DFT results

[r2SCAN+rVV10] (1̄11)-oriented monoclinic ZrO₂ after surface hydroxylation (4.5 × 10¹⁴ OH/cm² in bridging sites), Hf atom (bonded to 4 N, and to 2 O of the surface) of intact adsorbed Hf(NEtMe)4, coverage 0.75 per nm² (remark: at best metastable, as a reacted form is lower; a bond of the surface opens): smallest bonded Hf–N distance = 2.08 Å, longest Hf-N bond distance = 2.36 Å, min. Hf-O bond length (to surface) = 2.17 Å, longest Hf–O(surf) bond length = 2.42 Å, z coordinate relative to the highest non-hydrogen atom of the slab without adsorbate = 1.6 Å